DFT results

Within HSE06 at r2SCAN's lattice, interstitial Li in zinc-blende GaAs (F-43m) (charge +1, Td symmetry) is found to have a Li–As separation averaged over 4 neighbours of the defect's lithium atom (64-site supercell, single-k-point sampling) of 2.498 angstrom.